| Formula | Symmetry | Case | Theory | E_surf [J/m^2] |
|---|---|---|---|---|
| NiAs-type SnCu | P63/mmc | (10-10) surface, 14.1 Å film | DFT (LDA) | 1.06 |